First-principles data

gaseous IrCl4, name: iridium tetrachloride by ωB97M-V without VV10//ωB97X-D3(BJ) => dipole moment 0.00 D
SiO2 on Si(001) (model 4), model's 39 Si atoms bonded to four O in the amorphous SiO2 in a stack by PBEsol on HSE06 geometries (remark: atoms' shifts narrowly missed their lab check; one small model of the interface; the frozen core made Si's shifts 12% too large in test molecules; includes this model's interface dipole) => mean initial-state Si 2p binding-energy shift (relative to the mean line inside the Si) 1.37 eV, lowest initial-state Si 2p binding-energy shift (relative to the mean line inside the Si) 1.01 eV, highest initial-state Si 2p binding-energy shift (relative to the mean line inside the Si) 1.76 eV
the reaction cyclo[CCHCH(O)CHCHCH]* + O* → cyclo[CCCH(O)CHCHCH]* + OH* on Ir(211) by harmonic transition-state theory on optB88-vdW//rev-vdW-DF2 (remark: the same calculation in rev-vdW-DF2 missed its lab check on barriers) => log10 of the forward rate constant in s⁻¹ (200 °C, per site at unit coverages) -2.3, log10 of the forward rate constant in s⁻¹ (300 °C, per site at unit coverages) 0.4, log10 of the forward rate constant in s⁻¹ (400 °C, per site at unit coverages) 2.3, log10 of the backward rate constant in s⁻¹ (300 °C, per site at unit coverages) 0.0
PH₃/Ni(111), clean surface, molecular adsorption, coverage 1.20 nm⁻² by r2SCAN+rVV10 (remark: at best metastable, as a reacted form is lower in r2SCAN+rVV10) => net Bader charge on the adsorbate -0.01 e, work function change on adsorption -0.62 eV, magnitude of the adsorbate's Hirshfeld spin moment 0.00 μB
δ-ZnCl₂ cut to expose its (100) plane, reaction Zn(PMe3)* + 2 Cl* → Zn vacancy + ZnCl2(PMe3)(g) at a top Zn atom (originally bonded to 4 Cl), surface area of 1.82 nm² per cell by ωB97M-V//r2SCAN+rVV10 (remark: not checked against measurements) => desorption energy of the etch product 2.55 eV
Cu2O(100) with 5.6 bridging OH per nm² (a model of copper's native oxide), carrying the product of Mo(CO)6 → Mo(CO)5* + CO, reaction Mo(CO)5* + H2 → Mo(CO)4(H2)* + CO, supercell area 1.43 nm², p_gas = 10 Pa by transition-state theory on HSE06-D3(BJ)//r2SCAN+rVV10 (remark: not checked against measurements; a lower path may exist; the ligand could probably leave far faster unaided) => log10 of the rate constant of the reaction from the adsorbed state in s⁻¹ (250 °C) -0.3
Ru atom inserted into amorphous La₂O₃, charge state +2, EF at midgap, averaged over the lowest-energy site of each cell by DFT (r2SCAN) (remark: not checked against measurements; a learned potential made the glass; the glass settled further in some cells) => solution energy (against bulk Ru) 1.04 eV, solution energy (against a free Ru atom) -5.24 eV
glassy InGaZnO₄, O atom (of a hydroxyl; neighbours In at 2.14 Å (which has 6 O), Zn at 2.21 Å (6 O); H at 0.981 Å; 0.98 Å from the defect) at interstitial H (charge +1; as a hydroxyl; nearest metals Zn at 2.5 Å, Zn at 2.5 Å, In at 2.6 Å, In at 2.8 Å and In at 3.1 Å) by DFT (r2SCAN) (remark: such values missed their lab check; a learned potential made the glass; includes a lasting rearrangement of the glass) => quadrupole coupling C_Q of ¹⁷O 6.21 MHz, field-gradient asymmetry η 0.73
aqueous-phase reaction of H₃PO₄, aided by H₃O⁺, with the silicon nitride model compound SiF₃-N(SiH₃)₂ to break the Si–N bond, associative reaction path, 1 M etchant as a preformed complex, 3 added explicit waters by ωB97M-V/C-PCM//B3LYP-D4 (remark: this method missed its lab check; the change with temperature is unreliable; ωB97M-V's Si-N barriers are far below those from measured etch rates) => log10 of the Eyring rate per bond in s⁻¹ (80 °C, 1 mol/L of preassociated etchant) 5.0, log10 of the Eyring rate per bond in s⁻¹ (160 °C, 1 mol/L of preassociated etchant) 4.6
polar orthorhombic (Pca21) HfO2 with Ti on 18.8% of the cation sites, stress-free, one quasi-random Hf26Ti6O64 cell, lowest unconstrained path found for polarization reversal in 32 formula units by DFT (r2SCAN) (remark: not checked against measurements; the saddle is unconfirmed) => switching barrier 8.3 meV per formula unit
an isolated pair of neutral Li and Re atoms, lowest electronic state found, relative to the separate atoms by scalar-relativistic LDA (remark: not checked against measurements; lacks spin-orbit coupling, which matters here) => interaction energy (2.2 Å apart) -1.107 eV
β-Si3N4 (P63/m), Pt on Si's site, charge +1, spin 1/2, about Cs symmetry, nucleus: Si with 4 N at 1.71 to 1.74 Å, 3.15 Å from the atom with the most spin by DD-PBE0 on HSE06 geometries (remark: the isotropic part lacks core polarization) => isotropic ²⁹Si hyperfine coupling a -6.11 MHz, axial ²⁹Si hyperfine coupling b (A∥ = a + 2b) -1.61 MHz
methylated amorphous SiO₂ with 2.8 Si-CH₃/nm² and 1.4 OH/nm² (model of SiOCH), reaction O-H* + CoCp2 → O-Co(C5H5)* + CpH (CoCp2 = bis(cyclopentadienyl)cobalt) at a full inhibitor layer of (dimethylamino)trimethylsilane (bound by SiMe3(NMe2) + H* → SiC3H9* + C2H7N; 0.7 per nm²), supercell area 1.45 nm², p_gas = 10 Pa by transition-state theory on optB88-vdW//r2SCAN+rVV10 (remark: not checked against measurements; one patch of a glass that a learned potential made; the slab may have a lower form; with estimated vibrations) => log10 of the net rate per site in s⁻¹, ignoring competing reactions (150 °C) -10.3, log10 of the net rate per site in s⁻¹, ignoring competing reactions (250 °C) -8.3, log10 of the net rate per site in s⁻¹, ignoring competing reactions (350 °C) -6.9
solution-phase equilibrium C₂H₅NO₂ + [Zr(OH)₂(H₂O)₆]²⁺ ⇌ [Zr(C₂H₅NO₂)(OH)₂(H₂O)₄]²⁺ + 2 H₂O (solvent: water), ligand, in any protonation state: glycinate by r2SCAN-D4/SMD//B3LYP-D4 with no outer waters (remark: not checked against measurements, and ωB97M-V/SMD's mean absolute error on binding constants is 8.1 log units) => log10 of the equilibrium constant at 25 °C 6.6
aqueous conversion of [HfCl4(H2O)2] (octahedral, singlet) to [HfCl4(H2O)4] (dodecahedral, singlet), balancing H2O in the liquid state by LC-ωPBE-D3(BJ)/SMD//B3LYP-D4 with no outer waters (remark: not checked against measurements) => standard Gibbs energy change at 25 °C 40.8 kJ/mol
gas-phase dissociative electron attachment e⁻ + GaMe2(OMe) → GaMe(OMe) + CH3⁻ by r2SCAN-D4//ωB97X-D3(BJ) (remark: not checked against measurements) => thermochemical threshold energy at 0 K 3.05 eV
gaseous Zn(iPr-amd)2, iPr-amd: N,N'-diisopropylacetamidinato by PBE0-D3(BJ) => dipole moment 0.04 D, HOMO energy -5.46 eV, calculated HOMO-LUMO gap 5.21 eV, zero-point energy 1279.5 kJ/mol, standard entropy at 298 K 759 J/(mol K), harmonic wavenumber of the strongest infrared band 1581 cm-1
Rh (rhodium) (Fm-3m), isotropic in-plane tensile strain, (111) orientation, out-of-plane lattice spacing optimized by DFT (r2SCAN) => biaxial modulus (at small strain) 613 GPa
a-TiO₂ slab with 4.1 surface OH per nm², reaction O-H* + butanal → O-(butanal·H)*, supercell area 1.46 nm², p_gas = 10 Pa by transition-state theory on optB88-vdW//r2SCAN+rVV10 (remark: r2SCAN+rVV10 missed its lab check on sticking probabilities; one patch of a glass that a learned potential made) => Arrhenius activation energy of the reaction from the adsorbed state (250 °C) 0.64 eV, log10 of the rate constant of the reaction from the adsorbed state in s⁻¹ (250 °C) 5.8, log10 of the reverse rate constant in s⁻¹ (250 °C) 10.2, log10 of the forward rate per site in s⁻¹, ignoring the reverse reaction (250 °C) 3.2
Si(111):Cl, reaction AsH3(g) + Cl* → AsH2* + HCl(g) (exchange with a surface group; the two bonds swap partners) at a surface Si atom, in-plane supercell area of 1.15 nm² by r2SCAN+rVV10 => change in the cell's outward dipole (at the transition state, from the surface before the step) 0.24 e Å, Hirshfeld charge of the reacting Si atom (at the transition state) 0.05 e, Hirshfeld charge of the reacting Cl atom (at the transition state) -0.18 e, Hirshfeld charge of the reacting As atom (at the transition state) 0.17 e, Hirshfeld charge of the reacting H atom (at the transition state) 0.01 e, change in the cell's outward dipole (after the step, with any gaseous product gone, from the surface before the step) 0.11 e Å
Cl-covered Ge(110), reaction P(SiH3)3(g) + Cl* → P(SiH3)2* + SiH3Cl(g) (exchange with a surface group; the two bonds swap partners) at a surface Ge atom, 1.36 nm² cell by transition-state theory on ωB97M-V//r2SCAN+rVV10 with a CCSD(T) cluster correction (remark: not checked against measurements; includes the strain of a crowded layer) => log10 of the rate of crossing the barrier in s⁻¹ (from the gas at 1 Torr, per free site, 300 °C) -19.3, log10 of the rate of crossing the barrier in s⁻¹ (from the gas at 1 Torr, per free site, 400 °C) -16.6, log10 of the rate of crossing the barrier in s⁻¹ (from the gas at 1 Torr, per free site, 500 °C) -14.5, log10 of the rate constant of crossing the barrier in s⁻¹ (from the adsorbed state, 300 °C) -11.9, log10 of the rate constant of crossing the barrier in s⁻¹ (from the adsorbed state, 400 °C) -8.8, log10 of the rate constant of crossing the barrier in s⁻¹ (from the adsorbed state, 500 °C) -6.4
LaAlO₃ with the perovskite structure, (110) film at -2% biaxial strain, space group Imma, pseudocubic axes a ≤ b, single domain at 0 K and fixed strain by DFT (PBEsol) (remark: not checked against measurements) => permittivity between fields of ±1 MV/cm (normal to the film) 24.2, polarization induced by 1 MV/cm (normal to the film) 2.05 μC/cm², energy density stored at 1 MV/cm (normal to the film) 1.03 J/cm³
FeAl₆ intermetallic (Cmcm), r2SCAN-optimized geometry with lattice parameters b < a < c by r2SCAN + Boltzmann transport with a constant mean free path (remark: this method missed its lab check; the bands' parts of the mean Hall coefficient nearly cancel, so unequal scattering could change even its sign; so anisotropic that a polycrystal's value can lie far from the mean) => apparent carrier density from the size of the mean Hall coefficient at 295 K 3.87 ×10²² cm⁻³, Hall mobility at 295 K per nm of mean free path 0.715 cm²/(V s)
monoclinic (P21/c) Hf0.5Zr0.5O2 with Gd on 6.25% of the cation sites, Sc on 6.25% of the cation sites and compensating vacancies on 3.12% of the O sites, stress-free, one quasi-random Hf14Zr14Gd2Sc2O62 cell by DFT (LDA) => mean static permittivity (at fixed strain) 17.9, lowest principal static permittivity (at fixed strain) 15.2, middle principal static permittivity (at fixed strain) 18.3, highest principal static permittivity (at fixed strain) 20.1